| formula | symmetry | system | functional | DOS within ~0.4 eV of EF [states/eV per atom] |
|---|---|---|---|---|
| A15 V₃Ge | - | - | PBEsol | 1.289 |
| SrAg₂Al₅ | Immm, #71 | Cd at the Ag position, site fraction 1/8 | BEEF-vdW | 0.308 |